N$_8$H$_{32}$TiTe$_3$Br$_{24}$ (space group Pm$\bar{3}$m) | HSE06+D3 | atomic volume: 17.0 Å3/atom
Mg$_2$Si$_5$N$_8$ (space group P2$_1$) | the study of doping limits (r2SCAN, against HSE06's band edges) | p-type dopability limit above the valence band edge: 0.70 eV | upper limit of the Fermi level under n-type doping, measured down from the CBM: 0.53 eV